Simulation summary

- triclinic CsHg₂TlTe₃Se (P1): PBEsol incompressibility 13 GPa
- Cd2SPo (I-42d), (110) surface, 4.4 Å film: MS0 (remark: doubtful: it includes the strain energy of another functional's geometry) surface energy γ 0.2 J m-2
- tetragonal ordered PuSb₀.₅P₀.₅ (P4/mmm): HSE12s (remark: doubtful: it includes the strain energy of another functional's geometry) energy relative to the composition-weighted average of PuSb and PuP in their Fm3̄m forms -156.2 meV/atom
- hexagonal LaH3O3 (P63/m), neutral O interstitial, 28-atom cell, from the pure elements: WC (remark: doubtful: it includes the strain energy of another functional's geometry) defect formation energy 0.2 eV
- triclinic Cs₂Ti₂Te₃Se (P1): HSE06 magnetization M 0.2 μB/atom
- cubic RhNiCuZn (F4̄3m): MACE-MPA-0 (machine-learned potential) incompressibility 165 GPa
- orthorhombic Bi₂Sb₂S₃Se₃ (Pmc2₁): HISS CBM effective mass 0.40 mₑ
- cubic NaBaHgSb (F4̄3m), V_Ba⁰, supercell of 32 atoms: r²SCAN average outward displacement of the defect's nearest neighbors -0.560 Å, maximum displacement of a host atom from its unrelaxed position 1.051 Å
- (010) monoclinic BeCdHgTe₃ surface (Cm), 4.3 Å slab: HISS+SOC CBM depth below vacuum 3.0 eV
- (010) monoclinic Sc₆GeS₅ surface (C2/m), 11.0 Å slab: HSE06 theoretical energy band gap 0.0 eV
- (001) tetragonal PaCl₄ surface (I4₁/amd), 5.6 Å slab: PBEsol (remark: doubtful) work function 4.4 eV
- tetragonal Pt₅TlP (P4/mmm), Tl_P⁰, supercell of 28 atoms: r²SCAN+rVV10 electronic DOS in a window of about ±0.4 eV centered on the Fermi energy 0.331 states/eV per atom
- InGa3AsSb3 (Cm), neutral Ga vacancy (next to 3 As, 1 Ga, 1 In and 1 Sb), 32-atom cell: HISS electronic DOS in a window of about ±0.4 eV centered on the Fermi energy 0.312 states/eV per atom
- orthorhombic Mg₂Pb₃Se₃TeS (Imm2): PBEsol hole eff. mass (directional harmonic avg.) 0.163 mₑ, median optical transition energy 2.847 eV
- (100) tetragonal MgScHf surface (P4/nmm), 6.3 Å slab: PBEsol (remark: doubtful) electronic DOS in a window of about ±0.2 eV centered on the Fermi energy 1.390 states/eV per atom
- rhombohedral Sc₂GaAlO₆ (R3̄): r²SCAN (remark: doubtful) CBM effective mass 5.12 mₑ
- tetragonal K₅CoPoO₂ (P4/mmm), Bi_Po, site fraction 1/4: r²SCAN theoretical largest Eg near the Fermi energy 0.860 eV, theoretical energy separation between the highest filled and lowest empty states 0.000 eV
- orthorhombic Ge₂Si₂C (Imm2), Al_Si (site 1 of 4), site fraction 1/20: GFN1-xTB (tight binding) electronic DOS in a window of about ±0.4 eV centered on the Fermi energy 0.154 states/eV per atom
- CsCl-type CaPd (Pm-3m): r²SCAN ΔHf -0.7 eV per atom
- orthorhombic YRhAuAg (Pmmm), Cd_Ag, site fraction 1/8: HSE06 substitution energy 0.3 eV
- trigonal RuNiSi (P3m1), Pt_Ru (next to 5 Ni, 3 Ru and 6 Si), with 16.7% platinum: PBEsol electronic DOS in a window of about ±0.4 eV centered on the Fermi energy 0.591 states/eV per atom
- K2ThAu2Te4 (C2/m): HSE06 mean atomic volume 35 Å³/atom
- WMoSe2Te2 (Cm), sheet, 1 layer: MS2 IP 5.1 eV
- hexagonal Sr₇H₁₂Br₂ (P6̄), V_H⁰ (14-fold site), 63 atoms per supercell, pure elements as reference: r²SCAN defect formation energy 1.3 eV